Calculations on a C atom (in C4H11OSi; bonded to 2 H, O and C) of the adsorbed product of the step O-H* + SiMe3(OEt) → O-SiMe2(OEt)* + CH4 on (101) face of alpha-cristobalite SiO2 carrying 4.9 hydroxyls per square nanometre as single silanols (surface coverage 0.61 nm⁻²) with r2SCAN ΔSCF on r2SCAN+rVV10 geometries (remark: not checked against measurements; the product may have lower forms) yield a core-level C 1s binding-energy shift (relative to C bonded to 2 H, O and C in gaseous SiMe3(OEt)) of 0.63 eV, an initial-state part of the C 1s shift (relative to C bonded to 2 H, O and C in gaseous SiMe3(OEt)) of 1.22 eV and a final-state (screening) part of the C 1s shift (relative to C bonded to 2 H, O and C in gaseous SiMe3(OEt)) of -0.59 eV.